Q: What does rev-vdW-DF2 give for the SnSSe-on-ZrSe2 bilayer, AbC AbC stacked, with the SnSSe layer ordered Se-Sn-S upward (site order bottom to top, uppercase = anion, coherently strained layers) (remark: not checked against measurements)?
A: The change in electrostatic potential from the bottom vacuum to the top vacuum is -338.4 mV, the frequency of the shearing vibration between rigid layers is 17.1 cm-1 and the interlayer breathing frequency ωLB in the rigid-layer model is 32.0 cm-1.

Q: What does optB86b-vdW give for a bilayer of PtSSe (Se-Pt-S from the bottom) on H-MoTe2 in AbA CaB stacking (site order bottom to top, uppercase = anion, coherently strained layers) (remark: not checked against measurements)?
A: The change in electrostatic potential from the bottom vacuum to the top vacuum is -809.7 mV, the frequency of the shearing vibration between rigid layers is 16.1 cm-1 and the interlayer breathing frequency ωLB in the rigid-layer model is 25.4 cm-1.